Calculations on a 6-atom Re cluster on Ir(111) (lowest flat-lying form) with r2SCAN+rVV10 yield a shortest Re-Re distance within the cluster of 2.53 Å, a shortest distance to a surface Ir atom of 2.50 Å, a net Bader charge on the cluster of 1.67 e, a net Hirshfeld spin moment on the cluster of 1.2 μB and an adhesion energy against the free cluster frozen in this shape (positive if bound) of 22.08 eV.
With r2SCAN+rVV10, we obtain for a supported Re_5 cluster on bare NiAl(110) (minimum-energy surface-parallel geometry) a shortest Re-Re distance within the cluster of 2.33 Å, a shortest distance to a surface Ni atom of 2.36 Å, a net Bader charge on the cluster of -2.68 e, a net Hirshfeld spin moment on the cluster of 1.3 μB and an adhesion energy against the free cluster frozen in this shape (positive if bound) of 14.07 eV.
Calculations on an adsorbed rhenium cluster of 5 atoms on the clean Ta-terminated θ-TaN(0001) surface (lowest-energy non-flat-lying structure) with DFT (PBEsol) yield a shortest Re-Re distance within the cluster of 2.41 Å, a shortest distance to a surface Ta atom of 2.53 Å, a net Bader charge on the cluster of -1.79 e, a net Hirshfeld spin moment on the cluster of 0.0 μB and an adhesion energy against the free cluster frozen in this shape (positive if bound) of 17.80 eV.
With r2SCAN+rVV10, we obtain for a supported Re_6 cluster on bare TaC(100) (minimum-energy surface-parallel geometry) a shortest Re-Re distance within the cluster of 2.40 Å, a shortest distance to a surface C atom of 1.97 Å, a net Bader charge on the cluster of -0.13 e, a net Hirshfeld spin moment on the cluster of 0.0 μB and an adhesion energy against the free cluster frozen in this shape (positive if bound) of 20.15 eV.
With r2SCAN+rVV10, we obtain for Re_3 on clean W-terminated WC(0001) (lowest-energy non-flat-lying structure) a shortest Re-Re distance within the cluster of 2.34 Å, a shortest distance to a surface W atom of 2.42 Å, a net Bader charge on the cluster of -0.77 e, a net Hirshfeld spin moment on the cluster of 0.8 μB and an adhesion energy against the free cluster frozen in this shape (positive if bound) of 10.26 eV.